1. TlPuO5C (P6_3/mmc, #194): r2SCAN+U largest spin moment within a sphere 2.45 μB
2. K4MnMo4O15 (P-3): r2SCAN+U largest spin moment within a sphere 4.19 μB
3. AgBaF4 (I4/mcm, #140): r2SCAN meta-GGA largest spin moment within a sphere 0.57 μB, best other order less best altermagnet -2.3 meV per magnetic atom
4. SnNb2Ti (Ama2, #40): r2SCAN meta-GGA largest spin moment within a sphere 0.36 μB
5. AuNiRb2O4 (Cm, #8): r2SCAN+U largest spin moment within a sphere 0.84 μB
6. Au4Ti (I4/m, #87): r2SCAN meta-GGA largest spin moment within a sphere 0.57 μB
7. IrCoY2 (Fm-3m, #225): r2SCAN meta-GGA largest spin moment within a sphere 1.53 μB
8. VTiAs2 (P-3m1, #164): r2SCAN meta-GGA largest spin moment within a sphere 1.85 μB
9. Al3Ba7N2 (P2/m, #10): r2SCAN meta-GGA largest spin moment within a sphere 0.33 μB
10. Al3Fe2Ca (Cmcm, #63): r2SCAN meta-GGA largest spin moment within a sphere 2.31 μB, best other order less best altermagnet -379 meV per magnetic atom
11. Al5Fe (I4/mcm, #140): r2SCAN meta-GGA largest spin moment within a sphere 1.28 μB
12. CrGa2InS6 (C2/c, #15): r2SCAN meta-GGA largest spin moment within a sphere 2.77 μB
13. OsTlLiBr6 (P-31c, #163): r2SCAN+rVV10 largest spin moment within a sphere 1.20 μB
14. Cs2ReCl5F (I4mm): r2SCAN+rVV10 largest spin moment within a sphere 1.34 μB
15. TiRbI3 (C2/m, #12): r2SCAN+U+rVV10 largest spin moment within a sphere 1.72 μB
16. Mn2CuZn9 (P-1): r2SCAN meta-GGA largest spin moment within a sphere 3.55 μB
17. GdFrSe4 (P4/nbm, #125): r2SCAN+rVV10 largest spin moment within a sphere 7.02 μB
18. Mn2Zr (P6_3/mmc, #194): r2SCAN meta-GGA largest spin moment within a sphere 3.40 μB, best other order less best altermagnet -72 meV per magnetic atom
19. CoLu3 (Pnma, #62): r2SCAN meta-GGA largest spin moment within a sphere 0.38 μB
20. NaMnInF6 (P42nm): r2SCAN+U largest spin moment within a sphere 4.27 μB, best other order less best altermagnet -0.5 meV per magnetic atom
21. MnCaSrS3 (Pnma, #62): r2SCAN meta-GGA largest spin moment within a sphere 4.00 μB, best other order less best altermagnet -71 meV per magnetic atom
22. MnRhTaO6 (P42nm): r2SCAN+U largest spin moment within a sphere 2.63 μB, best other order less best altermagnet -6.7 meV per magnetic atom
23. CaNiSbO(PO4)2 (Pnma): r2SCAN+U largest spin moment within a sphere 1.73 μB, mean spin splitting in the top 1 eV of filled states 0.000 eV, mean spin splitting in the bottom 1 eV of empty states 0.00 eV, best other order less best altermagnet 2.4 meV per magnetic atom
24. V2PtTe6 (C2/m, #12): r2SCAN+rVV10 largest spin moment within a sphere 1.79 μB